Q: What does r²SCAN+U+rVV10 give for TlMnSn2Cl8 [P-1, #2]?
A: The electron effective mass at 3° from [1−11] is 0.78 m_0, the electron effective mass me* (26° off the b-axis) is 1.9 m_0 and the electron effective mass at 14° from [10−1] is 38 m_0.